First-principles data

crystal; case; functional; remark; ¹⁷O quadrupole coupling C_Q (eQV_zz/h) [MHz]
a-InGaZnO4 (cooling rate 270 K/ps); "O atom (bonded to 2 In, 1 Ga and 1 Zn; 2.85 Å from the defect) at an O vacancy (charge +2; the missing O was bonded to 2 In and 1 Ga; nearest metals Ga at 1.9 Å, In at 2.4 Å, In at 2.6 Å, Ga at 3.5 Å and Ga at 3.5 Å)"; LAK on r²SCAN geometries; "such values missed their lab check; a learned potential made the glass"; 3.48